compound; space group; system; functional; density of states within about 0.4 eV of the Fermi level [states/eV per atom]
AlIn3N3As; Pm; -; LDA; 0.094
TiNiAl2; P3m1; zinc on the nickel site (ZnNi), substitution level 1/9; r²SCAN; 0.662